DFT results

With RPBE, we obtain for OH on bare WC(0001) (W termination) (coverage 1.14 per nm², intact) (remark: at best metastable, as a reacted form is lower in r2SCAN+rVV10) a shortest bond from adsorbate O to surface W of 2.20 Å.